DFT results

When the reaction toluidine → C7H8N* + H* (by N-H scission, opening one of the surface's Si-O bonds; toluidine = p-toluidine) on amorphous SiO2 with 4.1 OH per nm² (1.45 nm² cell, gas at 10 Pa) is calculated with transition-state theory on ωB97M-V//r²SCAN+rVV10 (remark: r2SCAN+rVV10 missed its lab check on sticking probabilities; one patch of a glass that a learned potential made; the product can fall back, so it assumes a further step that takes 1 s; the slab has a lower form; with estimated vibrations), the log10 of the net rate per site in s⁻¹ at 150 °C, ignoring competing reactions is -11.2, the log10 of the net rate per site in s⁻¹ at 250 °C, ignoring competing reactions is -12.0, the log10 of the net rate per site in s⁻¹ at 350 °C, ignoring competing reactions is -12.5 and the log10 of the net rate per site in s⁻¹ at 450 °C, ignoring competing reactions is -12.9.

We ran transition-state theory on r²SCAN+rVV10 on the reaction [C11H19O2]* + Hf(NMe2)4 → NMe2* + [C11H19O2]Hf(NMe2)3 (Hf(NMe2)4 = tetrakis(dimethylamido)hafnium) at a full inhibitor layer of 2,2,6,6-tetramethyl-3,5-heptanedione (enol) (bound by Hthd + NH2* → C11H19O2* + NH3; 1.7 per nm²) on amorphous Si3N4 with 4.3 NH2 and 4.3 NH per nm² (1.16 nm² cell, gas at 10 Pa) (remark: not checked against measurements; from a constrained structure, not a true saddle; its edge-sharing tetrahedra may be unusually reactive; one patch of a glass that a learned potential made; the final products' energy is unknown; the slab has a lower form; with estimated vibrations) and found that its log10 of the net rate per site in s⁻¹ at 150 °C, ignoring competing reactions is -82.7, its log10 of the net rate per site in s⁻¹ at 250 °C, ignoring competing reactions is -68.2 and its log10 of the net rate per site in s⁻¹ at 350 °C, ignoring competing reactions is -58.3.